Task: estimate the HSE06 result for VMoP2 (space group P-6m2) (remark: doubtful: it includes the strain energy of another functional's geometry).
Answer: E − E(P63/mmc ordering) 38.90 meV atom⁻¹